Computed values

DFT-LDA run on AbbA CbbC-stacked GaSe-type In2SeTe bilayer, upper layer Te-In-In-Se and lower layer Se-In-In-Te from the bottom, sites labeled bottom to top, uppercase for anions and lowercase for cations (remark: not checked against measurements) finished: E − E(AbbA BaaB) = 8.92 meV per unit cell, van der Waals gap (distance between facing atomic planes) = 3.113 Å, interlayer shear mode (SM) frequency for rigid layers = 13.9 cm^-1, wavenumber of the rigid-layer breathing mode = 21.2 cm^-1
HSE06 ΔSCF on r2SCAN+rVV10 geometries run on clean AlN(10-10) slab, C atom (in C9H17HfN2; bonded to H, 2 C and Hf; one of 5 alike) of reacted HfCp(NMe2)3 (split into C9H17HfN2 (on Al and N) and C2H6N (on Al)), adsorbate coverage of 0.59 per nm² (remark: its lab check passed, but had no case like this; other products may be lower) finished: binding energy Eb of the carbon 1s level with respect to the vacuum level of the surface without adsorbates (calibrated to one measured line) = 290.15 eV